First-principles data

We ran HSE06 on r²SCAN geometries on a Zn atom (bonded to 5 O; to 4 O without the defect; 2.85 Å from the defect) at interstitial H (charge -1; as a hydroxyl; nearest metals Ga at 2.4 Å, Ga at 2.5 Å, Zn at 2.5 Å, Ga at 2.6 Å and In at 2.7 Å) in amorphous InGaZnO4 (cooled at 3 K/ps) (remark: such values missed their lab check; a learned potential made the glass; metals trap two of the electrons, and in HSE06 such forms are almost never as stable as charge +1; includes a lasting rearrangement of the glass) and found that its electric quadrupole interaction constant C_Q(⁶⁷Zn) is 22.2 MHz.